Calculated properties

RuCoNiAl₃ (space group P4mm), -1% biaxial strain in the (001) plane
functional: GGA-PBEsol
volume: 12.0 Å³ per atom